Computed values

Task: estimate the ωB97X-D3(BJ) result for the transition state of the gas-phase ligand exchange VCl4 + Si2H6 → VHCl3 + SiH3SiH2Cl (doublet path).
Answer: r(V–Cl) for the bond being broken 2.38 Å, Mayer bond index of the breaking V···Cl bond 0.67, r(Si–H) for the bond being broken 1.75 Å, Mayer bond index of the breaking Si···H bond 0.32, d(V–H) of the forming bond 1.65 Å and Mayer bond order (MBO) of the V–H bond being formed 0.59

Task: estimate the ωB97X-D3(BJ) result for the transition structure for gas-phase silyl-group transfer between VCl4 and SiH4 to form V(SiH3)Cl3 and HCl (doublet path).
Answer: r(V–Cl) for the bond being broken 2.42 Å, Mayer bond index of the breaking V···Cl bond 0.67, r(H–Si) for the bond being broken 1.87 Å, Mayer bond index of the breaking H···Si bond 0.22, d(V–Si) of the forming bond 2.67 Å and Mayer bond order (MBO) of the V–Si bond being formed 0.66